Calculated properties

Calculations on the reaction C3H9OSi* + H* → C3H10OSi at a full inhibitor layer of hexamethyldisilazane (bound by SiMe3(NHSiMe3) + H* → SiC3H9* + SiC3H11N; 2.7 per nm²) on amorphous Al2O3 surface with an OH density of 7.2 nm⁻² (lateral cell area: 1.11 nm²) with transition-state theory on ωB97M-V//r²SCAN+rVV10 (remark: r2SCAN+rVV10 missed its lab check on layers' densities and losses; one patch of a glass that a learned potential made; the slab has a lower form) yield a forward activation energy from the Arrhenius equation at 250 °C of 0.45 eV, a log10 of the forward rate constant in s⁻¹ at 250 °C of 8.7, a log10(k_−1/s⁻¹) for the reverse step at 250 °C of 11.5, an E_a for desorption of the gaseous product (Arrhenius, 250 °C) of 1.08 eV and a log10 k_des (k_des in s⁻¹) for the gaseous product at 250 °C of 8.3.
With transition-state theory on ωB97M-V//r²SCAN+rVV10, we obtain for the reaction C4H10N* + H* → BuNH2 at a full inhibitor layer of butylamine (bound by BuNH2 + OH* → C4H10N* + H2O; 4.2 per nm²) on amorphous HfO2 with 6.7 OH per nm² (1.19 nm² cell) (remark: r2SCAN+rVV10 missed its lab check on layers' densities and losses; one patch of a glass that a learned potential made) a forward activation energy from the Arrhenius equation at 250 °C of 0.73 eV, a log10 of the forward rate constant in s⁻¹ at 250 °C of 5.6, a log10(k_−1/s⁻¹) for the reverse step at 250 °C of 8.2, an E_a for desorption of the gaseous product (Arrhenius, 250 °C) of 0.89 eV and a log10 k_des (k_des in s⁻¹) for the gaseous product at 250 °C of 9.5.